We ran r2SCAN+rVV10//rev-vdW-DF2 on CCHCHCHCHC* + O* → CCHCHCHCC* + OH* on Ir(111) (remark: the same calculation in rev-vdW-DF2 missed its lab check) and found that its E_act vs. separately adsorbed reactants is 2.01 eV. When the reaction MoCp(CO)2(NO)* + O* → MoCp(CO)(NO)* + CO2* on Mo(321) is calculated with optB88-vdW//rev-vdW-DF2 (remark: the same calculation in rev-vdW-DF2 missed its lab check; only an estimate, as no saddle converged; further bonds break past the saddle), the E_act vs. separately adsorbed reactants is 2.49 eV. We ran r2SCAN+rVV10//rev-vdW-DF2 on the reaction PhEt* + O* → cyclo[C(CHCH3)CHCHCHCHCH]* + OH* on Ru(10-11) (PhEt: ethylbenzene) (remark: the same calculation in rev-vdW-DF2 missed its lab check) and found that its E_act vs. separately adsorbed reactants is 1.34 eV. We ran optB88-vdW//rev-vdW-DF2 on the reaction AlH3* + RhCl3* → AlH3Cl* + RhCl2* on Rh(111) (remark: the same calculation in rev-vdW-DF2 missed its lab check; the barrier may be far too high, as the path may not begin at the reactant's lowest pose) and found that its E_act vs. separately adsorbed reactants is 0.48 eV. We ran RPBE//rev-vdW-DF2 on the reaction Al(CH3)2Cl* + TaI5* → Al(CH3)2ClI* + TaI4* on the Al-terminated Al3Ta(110) surface (remark: close to its periodic image, so may depend on the cell's size; further bonds break past the saddle) and found that its E_act vs. separately adsorbed reactants is 1.20 eV.